{"compound": "NiCo2RuSi8", "space_group": "R3m", "system": "under uniaxial strain of -3% in the [1-100] direction", "method": "PBE", "unit cell dimension c [angstrom]": 38.85, "density [g cm⁻³]": 5.197, "mean NN distance [angstrom]": 2.306, "distance from nickel to the closest atom in its first coordination shell [angstrom]": 2.319, "maximum distance from Ni to its first-shell neighbors [angstrom]": 2.380, "average transverse strain [%]": 1.105}
{"compound": "Fe2PBr", "space_group": "P4mm", "system": "(110)-layered antiferromagnetic order", "method": "PBE+D3(BJ)", "net magnetization [μB per atom]": 0.0}
{"compound": "VCuAsO6", "space_group": "Cc", "method": "SevenNet-l3i5 (machine-learned potential)", "volume [A^3/atom]": 14}
{"compound": "ordered GeS0.2Se0.4Te0.4", "space_group": "P1", "system": "Cm site ordering, fraction of unlike pairs = 0%", "method": "r2SCAN", "volume [A^3/atom]": 25}
{"compound": "TiGeN2O", "space_group": "Cc", "system": "+1.5% [001]/[100] shear strain", "method": "PBE", "remark": "doubtful", "electron band mass [m₀]": 2.04}
{"compound": "TaTiC2", "space_group": "R-3m", "method": "rev-vdW-DF2", "density of states N(E) averaged over approximately E_F ± 0.2 eV [states/eV per atom]": 0.302}
{"compound": "ordered ZnS0.5Te0.5", "space_group": "P3m1", "system": "+2.25% [1-100]/[11-20] shear strain", "method": "Stillinger-Weber (force field)", "strain-induced change in total energy [meV atom⁻¹]": 1.635, "τ_shear [GPa]": 0.957}
{"compound": "ordered Cd0.5Hg0.5S", "space_group": "P3m1", "method": "PET-OMat-S (machine-learned potential)", "frequency of the lowest Γ-point optical mode (negative values denote imaginary frequencies) [cm⁻¹]": 32.80}
{"compound": "Sn5CdSe6", "space_group": "Cmm2", "method": "LDA", "density of states N(E) averaged over approximately E_F ± 0.4 eV [states/eV per atom]": 0.223}
{"compound": "MgS", "space_group": "P6_3mc", "method": "MACE-MPA-0+D3(BJ) (machine-learned potential)", "frequency of the lowest Γ-point optical mode (negative values denote imaginary frequencies) [cm⁻¹]": 59.67}
{"compound": "CdI2-type SnSe2", "expt.": "formation enthalpy -125 kJ/mol (298 K)", "method": "PBE+D3", "remark": "doubtful: it includes the strain energy of another functional's geometry", "formation energy [eV atom⁻¹]": -0.4}
{"compound": "ordered Mg0.75Cd0.25O", "space_group": "Pm-3m", "system": "biaxial ε_∥ = -2%, (001) plane", "method": "PBEsol", "density [g cm⁻³]": 4.992, "mean NN distance [angstrom]": 2.154, "distance from cadmium to the closest atom in its first coordination shell [angstrom]": 2.154, "maximum distance from Cd to its first-shell neighbors [angstrom]": 2.235, "strain perpendicular to the (001) plane [%]": 1.685}
{"compound": "CuNi", "space_group": "Pmma", "method": "PBE", "remark": "doubtful: it includes the strain energy of another functional's geometry", "energy relative to the ordered P-6m2 structure [meV atom⁻¹]": 28.58}
{"compound": "Al3Cu2", "space_group": "P-3m1", "system": "+1.6% biaxial strain parallel to (0001), zero out-of-plane strain", "method": "PBEsol", "theoretical band gap E_g [eV]": 0.0}
{"compound": "NbKS3", "space_group": "R3m", "method": "PBE", "electron band mass [m₀]": 0.43}
{"compound": "Sn2SSe", "space_group": "P4/mmm", "method": "PET-OMAD-S (machine-learned potential)", "second-order elastic constant C44 [GPa]": 8.90}